First-principles data

At the PBE+D3(BJ) level, a sheet of CdInAlO4 (remark: doubtful: it includes the strain energy of another functional's geometry) shows an energy of formation of -1.64 eV/atom.

According to DFT (PBE), Ba1 O9 Sr2 Ti3 (P-3m1) (-1% (0001) biaxial strain) has a lattice constant a of 5.564 Å, a lattice constant c of 6.917 Å, a density of 5.373 g/cm³, a mean distance to the nearest neighbour of 2.136 Å, a shortest distance from O to its first shell of neighbours of 1.975 Å and a longest distance from O to its first shell of neighbours of 1.982 Å.

According to DFT (PBEsol), Ba2 O6 Sn1 Ti1 (P4/mmm) (at 3 GPa) has a volume of 13.1 Å³/atom.

According to PET-MAD-S 1.6 (machine-learned potential), ordered Sn0.75Ge0.25O2 (I-42m) (-1.2% (001) biaxial strain) has an energy relative to the unstrained cell of 4.543 meV/atom and a mean in-plane stress, positive in tension of -5.606 GPa.

At the SevenNet-l3i5 (machine-learned potential) level, Co1 Ir1 Ni1 Si6 (I4mm) shows a shear modulus (Hill average) of 33.56 GPa, a Young's modulus (Hill average) of 94.35 GPa, an elastic constant C11 of 209.2 GPa, an elastic constant C12 of 120.9 GPa, an elastic constant C13 of 162.6 GPa and an elastic constant C33 of 214.1 GPa.

According to DFT (r2SCAN), GeTiO3 (Pm-3m) has a volume of 11.4 Å³/atom.

According to WC, Al1 In2 N4 Sc1 (Cm) (uniaxial strain ε = -2% along [100]) has a volume of 13.9 Å³/atom.

According to SCAN, Al1 Fe1 Ni3 Pd3 (P-4m2) (remark: doubtful: it includes the strain energy of another functional's geometry) has an energy of formation of -0.35 eV/atom.

At the DFT (r2SCAN) level, MoTaS4 (P-6m2) (on the lattice of MoReS4) shows a density of states within about 0.2 eV of the Fermi level of 0.370 states/eV per atom.

According to DFT (PBEsol), ordered W0.25Mo0.75 (Immm) has a density of states within about 0.2 eV of the Fermi level of 0.574 states/eV per atom, a mean Fermi velocity of 7.363 10⁵ m/s, a Drude plasma energy (mean over directions) of 8.230 eV and a resistivity times mean free path, ρλ (mean over directions) of 6.552 10⁻¹⁶ Ω m².

At the DFT (r2SCAN) level, Ba5 Bi1 Cr2 O10 (I4/mmm) shows a net moment of 0.28 μB/atom.

According to DFT (PBE), Ag1 In1 Se4 Zn2 (I-42m) has a mean electron mass of 0.05 m_e.